amorphous SiO2 with 4.1 OH per nm², reaction [C2F3O2]* + Ru(EtCp)2 → EtCp* + [C2F3O2]Ru(EtCp) (Ru(EtCp)2 = bis(ethylcyclopentadienyl)ruthenium) at a full inhibitor layer of CF3COOH (bound by CF3COOH + OH* → C2O2F3* + H2O; 3.4 per nm²), less one molecule per cell,, 1.45 nm² cell, gas at 10 Pa | transition-state theory on HSE06-D3(BJ)//r²SCAN+rVV10 (remark: not checked against measurements; a higher saddle may lie on the way; from a constrained structure, not a true saddle; one patch of a glass that a learned potential made; the slab has a lower form; with estimated vibrations) | log10 of the first-order rate constant for reaction of the adsorbed species, in s⁻¹, at 250 °C: -15.6